Computed values

Formula; Symmetry; Case; Functional; E_rel (reference: Cm ordering, 58% unlike pairs) [meV atom⁻¹]
Hg5Zn3Se4Te4; Cm; P1 order with 50% unlike pairs; PBEsol; 2.818
ZnHgSe2; Pm; -; PBEsol; 3.377